First-principles data

LAK gives TiPtRu2 (No. 123) a ΔEf of -0.5 eV/atom.

r²SCAN predicts that Hf4Ti4BiAsSb2 (No. 38) has a mean atomic volume of 20 Å3/atom.

PBEsol predicts that Li2ZnThTe4 (No. 10) has a lowest optical-branch frequency at the BZ center (negative for an imaginary mode) of -42.79 cm⁻¹.

HSE06 gives PbMg2S2Se (No. 36) a theoretical smallest direct gap of 2.771 eV.

GFN1-xTB (tight binding) predicts that ordered Sn0.5Ge0.25Si0.25 (No. 42) (biaxial ε∥ = -0.5%, (100) plane) (remark: doubtful: it relaxed to a cell whose proportions differ from the given one's by over 8%) has a mean atomic volume of 28 Å3/atom.

PBEsol gives LiHfNO (No. 187) a lowest optical-branch frequency at the BZ center (negative for an imaginary mode) of 251.9 cm⁻¹, a phonon thermal conductivity along the c-axis at 300 K of 49.92 W/mK, an average ε∞ of 5.223 and an orientationally averaged refractive index in the long-wavelength limit of 2.285.

PBEsol gives Ag2Pd3Zn (No. 123) a lowest optical-branch frequency at the BZ center (negative for an imaginary mode) of 79.24 cm⁻¹, a phonon contribution to the basal-plane electrical resistivity at 300 K of 2.558 micro-ohm cm, a 300 K lattice-scattering resistivity along c of 2.893 micro-ohm cm, an e-ph coupling constant of 0.106 and an electron mean free path λ (300 K) of 45.10 nm.

PET-OMat-S (machine-learned potential) predicts that CrCdInF6 (P312) (on the lattice of MoCdInF6) (remark: without LO-TO splitting) has a highest phonon wavenumber at q = 0 (without LO–TO splitting) of 457 cm⁻¹.

r2SCAN0 predicts that HfPbO4 (No. 113) has a theoretical smallest direct gap of 3.463 eV.

PBEsol predicts that NbPtSi2 (No. 129) has a K0 of 186 GPa.

PBEsol gives InGaAlN3 (P3m1) (at 2.5 GPa) a mean atomic volume of 12 Å3/atom.

PBEsol+DMFT gives TaTiSi4 (No. 38) a long-time d-shell moment in the paramagnet (maximum over sites) of 0.086 Bohr magnetons, a largest instantaneous d-electron local moment of 1.637 Bohr magnetons and a quasiparticle mass renormalisation of 1.049.

PET-OMat-S (machine-learned potential) gives BaCdCu (No. 187) a GH of 9.62 GPa, a Hill-averaged Young's modulus of 26.23 GPa, a C11 of 52.17 GPa, a C12 of 36.35 GPa, a C13 of 22.34 GPa and a C33 of 35.61 GPa.

r²SCAN predicts that alpha-VIr (Cmmm) (-2.4% uniaxial strain along [010]) has a D(E) averaged from about 0.2 eV below to about 0.2 eV above EF of 0.508 states/eV per atom, an average Fermi velocity of 3.130 10⁵ m/s, an energy relative to the unstrained structure of 8.061 meV/atom and a longitudinal stress in uniaxial tension (+) or compression (−) of -7.767 GPa.

PET-OMat-S (machine-learned potential) gives ordered In1.5Al0.5AsBi (No. 156) a GH of 14.82 GPa, a Hill-averaged Young's modulus of 39.36 GPa, a C11 of 53.40 GPa, a C12 of 28.59 GPa, a C13 of 27.77 GPa and a C33 of 70.82 GPa.

PBEsol+DMFT gives ZrCo2P2 (No. 139) a long-time d-shell moment in the paramagnet (maximum over sites) of 0.280 Bohr magnetons, a largest instantaneous d-electron local moment of 1.346 Bohr magnetons and a quasiparticle mass renormalisation of 1.479.

HSE06 gives Rh2NiCu4 (I4/mmm) (remark: doubtful: the cell isn't fully relaxed) a D(E) averaged from about 0.2 eV below to about 0.2 eV above EF of 0.295 states/eV per atom, a spin polarization near the Fermi level of -2.79 % and a largest atomic spin magnetic moment of 0.929 Bohr magnetons.

PET-OMat-S (machine-learned potential) gives ordered Ge0.5Si0.5C (No. 160) (strained +1.2% in shear between [1-100] and [0001]) an energy relative to the unstrained structure of 0.533 meV/atom and a τ of 1.246 GPa.

HISS gives TiCoPtAl (No. 22) a theoretical Eg of 0.0 eV.

LDA (VWN) gives Ir7Cd (No. 225) (lattice parameters set to Ir7In values) a theoretical Eg of 0.0 eV.

PET-OMAD-S (machine-learned potential) predicts that TaRh2Zn (No. 139) has a C44 of 116.5 GPa, a polycrystalline Poisson's ratio ν (Hill average) of 0.326, a longitudinal wave speed cL in a polycrystal of 5.128 km/s, a vt (polycrystal) of 2.605 km/s and a Debye temperature from elastic constants of 358.1 K.

r²SCAN gives Li2AlIrO4 (No. 10) a lowest optical-branch frequency at the BZ center (negative for an imaginary mode) of 130.9 cm⁻¹.

r²SCAN predicts that gadolinium indate (No. 167) has a net magnetic moment μ of 1.4 Bohr magnetons per atom.

PBEsol predicts that LaSe2 (Immm) (+2.25% biaxial strain in the (010) plane) has a mean atomic volume of 29 Å3/atom.

PBEsol gives lanthanum fluorosulfide (No. 194) a relative energy E_rel (reference: P4/nmm structure) of 32.17 meV/atom.

r²SCAN predicts that Ti3N (No. 182) (remark: without LO-TO splitting) has a highest phonon wavenumber at q = 0 (without LO–TO splitting) of 581 cm⁻¹.

HSE06 gives Hf2MgN (No. 63) (lattice parameters set to Hf2ZnN values) a theoretical Eg of 0.0 eV.

HSE06 predicts that BeZnGeTe4 (No. 82) has a lowest optical-branch frequency at the BZ center (negative for an imaginary mode) of 63.68 cm⁻¹.

PBEsol predicts that Y2PtCu (No. 38) has a mean atomic volume of 21 Å3/atom.

r²SCAN gives NbNS (Immm) a calculated density of 5.314 g/cc, a ⟨dNN⟩ of 2.066 Å, a length of lattice vector a of 3.294 Å, a b lattice parameter of 4.836 Å, a length of lattice vector c of 10.90 Å and an average distance from the N site to its 6 nearest neighbors of 2.253 Å.

PBEsol predicts that TlScF6 (No. 148) (under uniaxial strain of +1.2% in the [0001] direction) has a mean atomic volume of 16 Å3/atom.

PBEsol gives face-centered cubic silver (under uniaxial strain of +2% in the [110] direction) a resistivity ρ at 300 K of 2 micro-ohm cm. In experiments on unstrained Ag (Fm-3m), the resistivity is 1.59 μΩ cm (DC).